Simulation summary

monoclinic Na3Y2PuTe6 [C2/m, #12] | r2SCAN+rVV10 shifted to the HSE06 gap | index of refraction at 589 nm almost perpendicular to the ab-plane 2.56 | n (λ = 589 nm, E at 33° to b) 2.84 | refractive index at 589 nm in a direction 33° from the a axis 2.88
Rb3Tl3PbO8 [R-3m] | r2SCAN shifted to the HSE06 gap | n_o(589 nm) 2.22 | refractive index n_c at 589 nm 2.06
monoclinic K2PdH2F8 [P21/c, #14] | r2SCAN shifted to the HSE06 gap | refractive index for 589 nm light polarised parallel to the b-axis 1.53 | n (λ = 589 nm, E at 4° to c) 1.55 | n(589 nm) nearly ⊥ bc 1.56
C24H20Cl2N4 [P-1] | r2SCAN+rVV10 shifted to the HSE06 gap | refractive index at 589 nm in a direction 38° from the a axis 1.56 | n (λ = 589 nm, E at 8° to b) 2.01 | n (λ = 589 nm, E at 37° to c) 2.39
orthorhombic CsYMnTe3 [Cmcm, #63] | r2SCAN+rVV10 shifted to the HSE06 gap | index of refraction for a-polarized light (589 nm) 2.90 | refractive index for 589 nm light polarised parallel to the b-axis 2.55 | refractive index n_c at 589 nm 2.96
triclinic C12H16MoO7P [P-1, #2] | r2SCAN+rVV10 shifted to the HSE06 gap | n (λ = 589 nm, E at 28° to c) 1.86 | refractive index at 589 nm in a direction 34° from the a axis 1.95 | n (λ = 589 nm, E at 31° to b) 2.01
Na(CH4ON2)Cl·H2O [C2] | r2SCAN+rVV10 shifted to the HSE06 gap | n (λ = 589 nm, E at 7° to c) 1.51 | refractive index for 589 nm light polarised parallel to the b-axis 1.54 | n(589 nm) nearly ⊥ bc 1.61
orthorhombic BaYAuTe3 [Cmcm, #63] | r2SCAN+rVV10 shifted to the HSE06 gap | index of refraction for a-polarized light (589 nm) 3.45 | refractive index for 589 nm light polarised parallel to the b-axis 3.43 | refractive index n_c at 589 nm 3.54
monoclinic CsCaPS4 [P21/m, #11] | r2SCAN+rVV10 shifted to the HSE06 gap | n (λ = 589 nm, E at 44° to c) 2.10 | refractive index for 589 nm light polarised parallel to the b-axis 2.12 | refractive index at 589 nm in a direction 25° from the a axis 2.15
hexagonal YZn3P3 [P63/mmc, #194] | r2SCAN shifted to the HSE06 gap | n_o(589 nm) 4.00 | refractive index n_c at 589 nm 4.08
monoclinic SrCaCe2As4 [P2/m, #10] | r2SCAN+rVV10 shifted to the HSE06 gap | refractive index n_c at 589 nm 3.32 | refractive index for 589 nm light polarised parallel to the b-axis 3.28 | refractive index at 589 nm normal to the bc plane 3.03
orthorhombic LiCuThS3 [Cmcm, #63] | r2SCAN shifted to the HSE06 gap | index of refraction for a-polarized light (589 nm) 2.71 | refractive index for 589 nm light polarised parallel to the b-axis 2.50 | refractive index n_c at 589 nm 2.71